monoclinic (P21/c) ZrO2 with Ho on 18.8% of the cation sites and compensating vacancies on 4.69% of the O sites, stress-free, one quasi-random Zr26Ho6O61 cell by PBEsol (remark: not checked against measurements) → ⟨ε∞⟩ 5.03
the reaction Al(CH3)3* → Al(CH3)2* + CH3* on Mo(110) precovered with 2.3 acac per nm², 1.75 nm² cell, acac: acetylacetonate by r2SCAN+rVV10//rev-vdW-DF2 (remark: the same calculation in rev-vdW-DF2 missed its lab check on clean surfaces' barriers; the layer has a lower arrangement that the search missed) → activation barrier relative to the adsorbed reactant 0.21 eV, transition-state energy referenced to the vapor-phase reactant -1.32 eV
reaction Rh(cod)(Cp)* → Rh(cod)* + (Cp)* on Rh(211) precovered with 7.9 O per nm², 1.78 nm² cell, cod: 1,5-cyclooctadiene by r2SCAN+rVV10//rev-vdW-DF2 (remark: the same calculation in rev-vdW-DF2 missed its lab check on clean surfaces' barriers; the layer rearranges into a higher form than its reference, and a lower one may exist; the slab's lower magnetic state isn't used) → transition-state energy referenced to the vapor-phase reactant -1.51 eV, ΔETS relative to the clean surface (gas-phase reference for both) 1.94 eV
monoclinic As₂Se₃, gold in an interstitial position by r2SCAN+rVV10 with HSE06 band edges (remark: a lower state may be missing; spin-orbit coupling matters here, and is left out; less sure for a partly filled d or f shell; a charge may not be stable) → (+1/+2) defect level above the top of the valence band 0.14 eV, (+1/+2) defect level below the bottom of the conduction band 1.86 eV
Al substituting for Si at the coincidence interface of Si-terminated NiSi2(111) with O-terminated α-quartz SiO2(0001), substituting for Si 3.5 Å from the interface plane, one solute atom per 0.88 nm², matched at 7:4 surface cells, rotated by 19.1°, SiO2 strained by 2.4% and 2.4% by r2SCAN (remark: not checked against measurements; an idealized interface, with no sites tried inside the SiO2; the partner has distorted) → segregation energy relative to a substitutional site in bulk NiSi₂ (negative = favorable segregation) 0.27 eV
CoSi (space group P213), B20 structure, in shear on (001) along [100], other stresses relaxed by r2SCAN (remark: not checked against measurements) → shear strain (engineering) at peak stress 18.6 %
hexagonal TiB₂ (space group P6/mmm), solute Ta atoms, Δμi ≤ 0 and vacancy E_f ≥ 0 as the only bounds on the rich limits, no limits from other compounds by optB86b-vdW on r2SCAN geometries (remark: not checked against measurements; may not be converged with the cell's size; this route is in doubt) → equilibrium Ea for interstitial diffusion from the ground-state site, Ti-rich 14.00 eV, equilibrium Ea for interstitial diffusion from the ground-state site, B-rich 17.29 eV
CO on S's site in free-standing monolayer 1T-SnS2 by rev-vdW-DF2 (remark: a lower bound, as the guest's own compounds aren't counted; not checked against measurements) → charge-neutral formation energy, Sn-rich limit, C from graphite, O from the O₂ molecule -0.10 eV, charge-neutral formation energy, S-rich limit, C from graphite, O from the O₂ molecule 0.45 eV
HfZrO4 (space group Pc), interstitial O, net spin 1 μB at charge -1 and 0 μB at charge -2 by DD-r2SCAN (remark: one charge is never the lowest (negative U)) → ΔQ in the one-dimensional configuration coordinate diagram (-1/-2) 3.34 amu^½ Å, largest atomic displacement between the -1 and -2 charge states 0.30 Å
a bilayer of PtSSe (S-Pt-Se from the bottom) on HfS2 in AbC CaB stacking, sites lettered from the bottom, anions in capitals, strained to a common lattice by optB86b-vdW (remark: not checked against measurements) → potential step (top vacuum minus bottom vacuum) 784.4 mV
aqueous In(OH)₂(H₂O)-AsH₂ + HF reaction (In–As cleavage, InAs cluster model), without additional explicit water molecules, etchant 1 mol L⁻¹, route in which the metal binds the incoming group first by r2SCAN-D4/SMD//B3LYP-D4 (remark: this method missed its lab check; the change with temperature is unreliable; the metal has fewer neighbors than in many solids, so may react far more easily than its film; the metal may hold too few waters; ωB97M-V's barriers on metals are below measured ones) → common logarithm of the transition-state theory (TST) rate per bond per second in 1 molar etchant at 80 °C -3.4
4H-SiC, beryllium incorporated on the silicon sublattice paired with titanium incorporated on the silicon sublattice, ground-state configuration in each charge state by DD-r2SCAN (remark: not checked against measurements) → ΔV_rel (q = -2, EF = EV) 4.6 Å³, relaxation volume in charge state -2 with the Fermi level at the conduction band minimum 3.6 Å³, linear strain dependence of the formation energy under in-plane biaxial tension on (001), defect charge -2, Fermi level pinned at the valence band edge -127 meV/%, rate of change of the formation energy with uniaxial-stress tensile strain along [100], q = -2, Fermi energy at the valence band edge, lowest value over orientations -60 meV/%, maximum strain derivative of the defect formation energy over orientations, uniaxial tension along [100], charge state -2, Fermi level at the VBM -46 meV/%